Simulation summary

β-phase ZrF₄(100) with a single added ZrF₄ unit, reaction ZrI2* + F* + SiI4(g) → ZrI3* + SiFI3(g) at the added Zr atom (originally bonded to 6 F), in-plane supercell area: 1.54 nm2 by rev-vdW-DF2//r2SCAN+rVV10 (remark: not checked against measurements) => reaction energy of the ligand's uptake -0.08 eV
α-AlF₃(011̄2) at the hexacoordinated surface site, reaction Al(OH)2* + F* + H2O(g) → Al(OH)3* + HF(g) at a top Al atom (originally bonded to 6 F), in-plane supercell area: 1.92 nm2 by HSE06-D3(BJ)//r2SCAN+rVV10 (remark: not checked against measurements; a state may be metastable) => reaction energy of the ligand's uptake 0.18 eV
SnF₄ (001) surface, reaction Sn(HCOO)3* + F* + HCOOH(g) → Sn(HCOO)4* + HF(g) at a top Sn atom (originally bonded to 6 F), in-plane supercell area: 1.65 nm2 by HSE06-D3(BJ)//r2SCAN+rVV10 (remark: not checked against measurements; a state may be metastable) => reaction energy of the ligand's uptake -0.14 eV
fluorinated β-Ga₂O₃(010) with 11.6 F/nm², reaction Ga(tfac)2* + F* + Htfac(g) → Ga(tfac)3* + HF(g) (tfac = trifluoroacetylacetonate) at a top Ga atom (originally bonded to 3 F and 2 O), in-plane supercell area: 1.37 nm2 by RPBE//r2SCAN+rVV10 (remark: not checked against measurements; a state may be metastable; crowded by its periodic images; the surface is metastable, as it has a lower form) => reaction energy of the ligand's uptake 0.43 eV
YF₃(010) slab with one more YF₃ unit, reaction Y(CH3)2* + F* + Al(CH3)3(g) → Y(CH3)3* + AlF(CH3)2(g) at the added Y atom (originally bonded to 6 F), in-plane supercell area: 1.66 nm2 by r2SCAN+rVV10 (remark: not checked against measurements) => reaction energy of the ligand's uptake 1.09 eV
bare amorphous Al2O3, reaction AlCl3(py)* + pyridine(g) → AlCl3(py)2* (py = pyridine) at a top Al atom (originally bonded to 3 O), 1.11 nm² cell by ωB97M-V//r2SCAN+rVV10 (remark: not checked against measurements; a state may be metastable; crowded by its periodic images; one patch of a glass that a learned potential made) => reaction energy of the ligand's uptake -0.66 eV
β-phase ZrF₄(100) with a single added ZrF₄ unit, reaction Zr* + N2H4(g) → Zr(N2H4)* at the added Zr atom (originally bonded to 6 F), in-plane supercell area: 1.54 nm2 by HSE06-D3(BJ)//r2SCAN+rVV10 (remark: not checked against measurements) => reaction energy of the ligand's uptake -2.15 eV
MnCl2(10-14), reaction Mn(N2H4)* + N2H4(g) → Mn(N2H4)2* at a top Mn atom (originally bonded to 5 Cl), 1.58 nm² cell by HSE06-D3(BJ)//r2SCAN+rVV10 (remark: not checked against measurements) => reaction energy of the ligand's uptake -1.44 eV
LaCl₃ (101̄0) surface, reaction La(THF)* + THF(g) → La(THF)2* at a top La atom (originally bonded to 8 Cl), in-plane supercell area: 1.96 nm2 by rev-vdW-DF2//r2SCAN+rVV10 (remark: not checked against measurements; a state may be metastable) => reaction energy of the ligand's uptake -0.46 eV
fluorinated monoclinic HfO2(-111), with 18.3 F per nm², reaction Hf(CO)* + CO(g) → Hf(CO)2* at a top Hf atom (originally bonded to 6 F; already out on the surface, 6.3 Å from its lattice site), in a rebuilt form of the surface, 1.31 nm² cell by r2SCAN+rVV10 (remark: not checked against measurements; a state may be metastable; the surface has many rebuilt forms, and lower ones may exist; the surface is metastable, as it has a lower form) => reaction energy of the ligand's uptake -0.39 eV
chlorinated monoclinic HfO2(-111), with 9.2 Cl per nm², reaction Hf(OiPr)* + Cl* + iPrOH(g) → Hf(OiPr)2* + HCl(g) at a top Hf atom (originally bonded to 4 O and 3 Cl), 1.31 nm² cell by rev-vdW-DF2//r2SCAN+rVV10 (remark: not checked against measurements; a state may be metastable; includes the strain of a crowded layer; may include a rearrangement of the surface) => reaction energy of the ligand's uptake -0.09 eV
MgO (100) surface, no adsorbates, reaction MgCl2* + DME(g) → MgCl2(DME)* (DME = 1,2-dimethoxyethane) at a top Mg atom (originally bonded to 5 O), in-plane supercell area: 1.41 nm2 by rev-vdW-DF2//r2SCAN+rVV10 (remark: not checked against measurements; a state may be metastable) => reaction energy of the ligand's uptake -1.08 eV
non-crystalline HfOF₂, reaction Hf* + PMe3(g) → Hf(PMe3)* at a top Hf atom (originally bonded to 6 F), in-plane supercell area: 1.39 nm2 by rev-vdW-DF2//r2SCAN+rVV10 (remark: not checked against measurements; one site of one small amorphous model) => reaction energy of the ligand's uptake -1.12 eV
CoCl₂(101̄4) slab with one more CoCl₂ unit, reaction Co(HCOO)* + Cl* + HCOOH(g) → Co(HCOO)2* + HCl(g) at the added Co atom (originally bonded to 4 Cl), in-plane supercell area: 1.49 nm2 by r2SCAN+rVV10 (remark: not checked against measurements) => reaction energy of the ligand's uptake -0.19 eV
LaF3(0001), reaction La* + PEt3(g) → La(PEt3)* at a top La atom (originally bonded to 9 F), 1.33 nm² cell by RPBE//r2SCAN+rVV10 (remark: not checked against measurements) => reaction energy of the ligand's uptake 0.10 eV
MgCl₂ (101̄4) surface, reaction Mg* + dmpe(g) → Mg(dmpe)* (dmpe = 1,2-bis(dimethylphosphino)ethane) at a top Mg atom (originally bonded to 5 Cl), in-plane supercell area: 1.56 nm2 by ωB97M-V//r2SCAN+rVV10 (remark: not checked against measurements) => reaction energy of the ligand's uptake -1.90 eV